1. TiPb2TaO6 (Pmm2): DFT (r2SCAN) computed energy gap 0.00 eV
2. ordered SnS0.5Se1.5 (C2): SCAN computed smallest valence-to-conduction band gap at the same k-point 1.558 eV
3. 1T-HfSe2 (P-3m1): r2SCAN+rVV10 average volume per atom 25.2 Å³ per atom
4. ordered NiGe0.5Si0.5 (Pmn2_1): DFT-PBEsol average volume per atom 12.5 Å³ per atom